crystal; space group; case; functional; lattice constant a [angstrom]; unit-cell parameter c [angstrom]; average distance from the impurity site to the 12 nearest atoms [angstrom]; volume change per atom [%]
Pt2Ni3; I4/mmm; Cu substituting for Pt, 1 in 10; DFT (r2SCAN); 2.661; 17.63; 2.678; -1.034
intermetallic V₂Ir₃Al; P4/mmm; indium dopant on an aluminum site, 1 in 4; DFT (r2SCAN); 2.805; 10.60; 2.736; 2.262